DFT results

r2SCAN meta-GGA run on MnRh2Ga (Fm-3m), substitutional Co on the Mn site, 1/8 substitution finished: density of states N(E) averaged over approximately EF ± 0.4 eV = 0.474 states/eV per atom, spin polarization near the Fermi level = 46.46 %, total magnetic moment per cell = 35.08 μB, highest spin moment of any atom = 3.889 μB
r2SCAN meta-GGA run on IrCuIn4 (P4/mmm), neutral In-on-Cu antisite, pure-element reservoirs, 24-atom supercell finished: ΔEf = 0.50 eV
r2SCAN meta-GGA run on YTi6Sn4 (R-3m) finished: length of lattice vector a = 5.766 Å, lattice parameter c = 22.82 Å, calculated density = 6.454 g/cm3, average nearest-neighbor distance = 2.858 Å, minimum distance between any two atoms = 2.829 Å
r2SCAN meta-GGA run on Lu2Hf4C3N3 (P2/m) finished: calculated density = 12.59 g/cm3, average nearest-neighbor distance = 2.289 Å, length of lattice vector a = 5.675 Å, lattice constant b = 3.281 Å, lattice parameter c = 8.089 Å, interaxial angle β in the conventional cell = 90.10 degrees
vdW-DF3-opt2 run on TiNbSb(100) slab (I4mm), 8.8 Å thick layer (remark: doubtful: it includes the strain energy of another functional's geometry) finished: surface energy σ = 1.93 J/m²
GGA-PBEsol run on MoCrC (P3m1), neutral missing Cr atom, pure-element reservoirs, 27-atom supercell finished: ΔEf = 2.88 eV
r2SCAN+D4 run on Ca2BN2F(001) slab (Pnma), 14.9 Å thick layer finished: electron affinity = 1.77 eV
vdW-DF3-opt1 run on MgAu4CuAl2 (R-3m) finished: calculated bandgap = 0.00 eV